Co3Si in P63/mmc was studied in derived from r²SCAN and from the RPA on formation and cohesion (on r²SCAN's orbitals), where its heat released on formation per unit volume in the random phase approximation equals 2.16 kJ/cm³.
Within derived from r²SCAN and from the RPA on formation and cohesion (on r²SCAN's orbitals), Rh6Pb2B (rhodium lead boride) in Fm-3m is found to have a heat released on formation per unit volume in the random phase approximation of 2.01 kJ/cm³.
MgCd2S3 in Cmc21 was studied in derived from r²SCAN and from the RPA on formation and cohesion (on r²SCAN's orbitals), where its heat released on formation per unit volume in the random phase approximation equals 7.19 kJ/cm³.